Computed values

According to HSE06+SOC, the AlxGa1−xN (x = 0.1875)–AlxGa1−xN (x = 0.8125) heterointerface, coherently strained to (0001)-oriented Al0.1875Ga0.8125N has a CBO (second layer − the first layer) of 0.815 eV, a calculated band gap of the first layer of 3.60 eV and a calculated band gap of the second layer of 4.77 eV.